DFT results

HSE06 predicts that an O monovacancy adjacent to a Mg-on-Hf substitution (V(O)–Mg(Hf)) in polar orthorhombic HfO2 (Pca21, orthorhombic) (charge -1, spin 1/2, on the O site with 3 Hf at a mean 2.10 Å, about C1 symmetry, nucleus: O with 4 Hf at 2.06 to 2.25 Å, 5.46 Å from the atom with the most spin) (remark: the electron may be partly the host's own) has a p-projected spin magnetization within the atom's PAW sphere of 0.007 electrons.